Calculated properties

compound	symmetry	experimental value	method	calculated band gap [eV]
triclinic AlMoO₇P	P1, triclinic	-	r2SCAN+rVV10	2.4
hexagonal Mg₃MoN₄	P6₃mc, hexagonal	-	r2SCAN	3.5
monoclinic N₂S₂Y₂Zr	P2₁/m, monoclinic	-	r2SCAN+rVV10	2.0
rhombohedral BaLi₄Te₃	R3̄m, rhombohedral	-	r2SCAN+rVV10	2.4
monoclinic magnesium nitride	C2/m, monoclinic	Mg3N2 (anti-bixbyite, Ia-3): band gap 2.8 eV	r2SCAN	1.2
rhombohedral CoGa₂Se₃	R3̄m, rhombohedral	-	r2SCAN+rVV10	0.3
MgBeS2	I-42d	-	r2SCANh	4.2
Sn3VO5	P21/c	-	r2SCAN+U+rVV10	0.9